Calculations on Pd12Mn3V [P4/mmm] with r2SCAN yield a K0 of 165 GPa.

Calculations on Sn3PtLa2 [Pmm2] with r2SCAN yield a R at λ = 450 nm of 50 %, a R at λ = 550 nm of 48 %, a R at λ = 633 nm of 51 % and a R at λ = 650 nm of 51 %.

With r2SCAN, we obtain for NiMnSc [Imma] a plasma frequency of 3.48 eV, a root mean square (RMS) electron velocity on the Fermi surface of 3.53 ×10⁵ m/s, a ρλ of 15.8 ×10⁻¹⁶ Ω m², a minimum plasma frequency of 3.11 eV, a maximum plasma frequency of 4.08 eV and a resistivity–mean free path product along the best axis of 10.7 ×10⁻¹⁶ Ω m².

Calculations on C10H8Cl2N2S2Sn [C2/c] with r²SCAN+rVV10 yield a theoretical VBM–CBM gap of 2.75 eV.

With r2SCAN, we obtain for AlNbMn2 [Fm-3m] an avg. Bader charge (Mn) of -0.35 e, an avg. Bader charge (Nb) of 0.35 e and an avg. Bader charge (Al) of 0.34 e.

Calculations on AlZnB [P3m1] with r2SCAN yield an unscreened plasma energy of the conduction electrons of 6.70 eV, a smallest eigenvalue of the unscreened plasma frequency tensor of 5.08 eV, a first (lowest) plasmon energy of 5.71 eV, a −ε1/ε2 at 633 nm of 0.57, a solar absorptance αs (opaque) of 25 % and a visible light transmission (VLT) through a 10 nm film of 13 %.

Calculations on Y2Ag4Zn3 [Fmmm] with r2SCAN yield a bandwidth of hyperbolic dispersion of 0.00 eV and an average interband contribution to Im(ε) in the 800–2500 nm range of 40.

With r2SCAN, we obtain for Sn2Cu2Pr [P4/nmm] an electronic DOS at the Fermi energy of 0.33 per eV per atom.

Calculations on SrGa3Ge [I4mm] with r2SCAN yield an atomic volume of 21.5 Å3/atom.

Calculations on Ca2VN3 [C2/c] with r²SCAN shifted to the HSE06 gap yield a refractive index extrapolated to infinite wavelength of 2.51, an electronic dielectric constant of 6.30, a real part of the complex refractive index at 589 nm of 2.71, a Δn(λ → ∞) of 0.069, a 589 nm birefringence of 0.098 and a Vd of 7.8.

With r²SCAN+U, we obtain for Rb3Cu2CoF9 [Cm] a Co magnetic moment of 2.59 Bohr magnetons.

With r²SCAN+U, we obtain for Fe4SrBaO8 [P-31m] a magnitude of the Sr quadrupole coupling constant of 58.4 MHz, a position of the highest-frequency peak in the strontium NQR spectrum of 9.73 MHz, a principal EFG component Vzz at the Fe site of 1.29 ×10²¹ V/m² and an iron electric field gradient (EFG) asymmetry parameter of 0.00.